Computed values

1. single Cd atom on freestanding 1H-WS₂ monolayer with two adjacent S column vacancies (four S atoms missing): HSE06+rVV10 on r2SCAN+rVV10 geometries (remark: not checked against measurements) barrier to pass through the sheet from where it lands 3.18 eV
2. one C atom on free-standing monolayer 1H-WS₂ with two S vacancies, one in each face and as close as they can be: rev-vdW-DF2 on r2SCAN+rVV10 geometries (remark: r2SCAN+rVV10 missed the one such barrier measured; bonds of the sheet break open; only between two bound sites, not for getting free; leaving the opening costs more; partly strain, at r2SCAN+rVV10's lattice constant) barrier to pass through the sheet from where it lands 0.57 eV
3. one lead atom on an unsupported GaS monolayer with one sulfur vacancy on the upper side: r2SCAN+rVV10 (remark: not checked against measurements; assumes that the spin changes freely) barrier to pass through the sheet from where it lands (from above) 3.29 eV, barrier to pass through the sheet from where it lands (from below) 1.96 eV
4. one Nb atom on free-standing monolayer 1H-WS2 with two neighbouring S vacancies in the upper face: rev-vdW-DF2 on r2SCAN+rVV10 geometries (remark: not checked against measurements; from below, a trap on the path costs more to leave) barrier to pass through the sheet from where it lands (from above) 4.06 eV, barrier to pass through the sheet from where it lands (from below) 0.66 eV
5. one Hf atom on free-standing monolayer 1H-MoSe2 with O in place of one Se of the upper face: HSE06+rVV10 on r2SCAN+rVV10 geometries (remark: not checked against measurements; from below, a trap on the path costs more to leave; the highest hop lies on one face, not in the crossing; leaving the opening costs more) barrier to pass through the sheet from where it lands (from above) 2.16 eV, barrier to pass through the sheet from where it lands (from below) 0.03 eV
6. one Re atom on free-standing monolayer 1T-PtSe2 with one Pt vacancy: r2SCAN+rVV10 (remark: not checked against measurements; the top is a crossing of two electronic states; a trap on the path costs more to leave; from below, a trap on the path costs more to leave) barrier to pass through the sheet from where it lands (from above) 0.09 eV, barrier to pass through the sheet from where it lands (from below) 3.84 eV
7. one Zn atom on free-standing monolayer 1T-PtS2 with one S vacancy in the upper face: HSE06+rVV10 on r2SCAN+rVV10 geometries (remark: not checked against measurements; assumes that the spin changes freely) barrier to pass through the sheet from where it lands (from above) 2.12 eV, barrier to pass through the sheet from where it lands (from below) 1.82 eV
8. one hydrogen atom on free-standing monolayer hexagonal BN with a B monovacancy whose 3 surrounding atoms are replaced by O: rev-vdW-DF2 on r2SCAN+rVV10 geometries (remark: r2SCAN+rVV10 missed the one such barrier measured; the atom probably desorbs more easily than it passes; partly strain, at r2SCAN+rVV10's lattice constant) barrier to pass through the sheet from where it lands 0.90 eV
9. one Cs atom on free-standing monolayer h-BN with a 21.8° tilt boundary of pentagons and heptagons, with N-N bonds: RPBE on r2SCAN+rVV10 geometries (remark: not checked against measurements; from below, a trap on the path costs more to leave) barrier to pass through the sheet from where it lands (from above) 8.70 eV, barrier to pass through the sheet from where it lands (from below) 8.77 eV
10. one Ca atom on free-standing monolayer 1T-PtS2 with two S vacancies, one in each face and as close as they can be: HSE06+rVV10 on r2SCAN+rVV10 geometries (remark: not checked against measurements; the empty opening is metastable) barrier to pass through the sheet from where it lands 2.41 eV